In$_{2}$SeS, atomically thin sheet, two layers, turned 180°, Se over In
functional: LDA
calculated E$_{g}$^dir: 1.138 eV